Simulation summary

When a largely disordered PbPd/a-HfSiO$_4$ gate stack, with 4.5 O/nm² at the interface is calculated with DFT-r2SCAN (remark: a learned potential made the glass), the work function of the separated electrode is 4.115 eV.